With HSE06 on r2SCAN geometries, we obtain for an In atom (with a share of the trapped electrons; neighbours O at 2.12, 2.17 and 2.63 Å; nearest metal Zn at 2.73 Å; 2.98 Å from the defect) at interstitial H (charge -1; as a hydroxyl; nearest metals In at 2.5 Å, Zn at 2.5 Å, In at 2.8 Å, Ga at 2.9 Å and In at 3.0 Å) in amorphous InGaZnO4 of low density (4.75 g/cm³) (remark: such values missed their lab check, which had only other elements; a learned potential made the glass; metals trap two of the electrons, and in HSE06 such forms are almost never as stable as charge +1) a quadrupole coupling C_Q of ¹¹⁵In of 444 MHz and a field-gradient asymmetry η of 0.80.
With r2SCAN meta-GGA, we obtain for an O interstitial (O_i) in Hf2Si (#140) (remark: not checked against measurements) a formation energy relative to that of O's most stable site (extreme Hf-rich limit, where a native defect costs no energy) of 0.00 eV, a formation energy relative to that of O's most stable site (extreme Si-rich limit, where a native defect costs no energy) of 0.00 eV and a formation energy relative to that of O's most stable site (chemical potentials midway between their two extremes) of 0.00 eV.